{"compound": "HgCdSe₂", "space_group": "I4̄2d", "method": "PBEsol+D3(BJ)", "volume [Å³ per atom]": 28.4}
{"compound": "Sn₂CN₄", "space_group": "Aea2", "system": "+2.4% strain along [001], no Poisson relaxation", "method": "DD-RSH-CAM", "calculated band gap [eV]": 3.75}